DFT results

Formula & Space group & Case & Method & Mean nearest neighbour distances (Mn–Mn) [Å] & Mean nearest neighbour distances (Mn–Sc) [Å] & Mean nearest neighbour distances (Mn–Pd) [Å] & Mean nearest neighbour distances (Sc–Sc) [Å] & Mean nearest neighbour distances (Sc–Pd) [Å] \\
\hline
Mn$_{0.5}$Sc$_{0.5}$Pd & P4/mmm, No. 123 & chemically disordered alloy & DFT-r2SCAN & 3.18 & 3.17 & 2.78 & 3.30 & 2.78 \\